Computed values

Crystal, Symmetry, Method, ΔEf [eV atom⁻¹]
BaTa₂O₆, P3̄1m, PBE0, -3.15
Nb₅Si₃B, P6₃/mcm, r2SCAN, -0.75
Zr₂Pd₂In, P4/mbm, r2SCAN, -0.72
PtPoI₈, C2, r2SCAN+rVV10, -0.17